Simulation summary

formula & symmetry & system & theory & remark & result \\
\hline
GaTeI & Pnnm & - & r2SCAN+D4 & - & principal EFG component V$_{zz}$ at I 63.38 10²¹ V/m²; asymmetry parameter of the electric field gradient at the iodine site 0.08; highest ¹²⁷I nuclear quadrupole resonance (NQR) frequency 315.9 MHz \\
Li3AuS2 & Ibam & - & r2SCAN+D4, averaged at 300 K & - & direction-averaged hole mass 0.48 m0 \\
rhombohedral AgNO$_3$ & R3m, #160 & - & HSE06 hybrid DFT & - & calculated bandgap energy 3.39 eV \\
Cs2MnTe2 & Ibam & - & r2SCAN+rVV10 & or more & hole effective mass in the heaviest direction 50 m0 \\
triclinic PtRhSeBr$_5$ & P-1, #2 & - & HSE06 hybrid DFT & - & calculated E$_g$^dir 1.83 eV \\
orthorhombic UV$_2$O$_8$ & Cmm2, #35 & - & r2SCAN meta-GGA & - & formation energy from the elements -2.71 eV atom⁻¹ \\
Li2LaSbTe4 & C2 & - & r2SCAN meta-GGA & - & formation energy from the elements -1.04 eV atom⁻¹ \\
orthorhombic HoTiTaO$_6$ & Pna2$_1$, #33 & (211) face & r2SCAN meta-GGA & - & surface formation energy 1.41 J m⁻² \\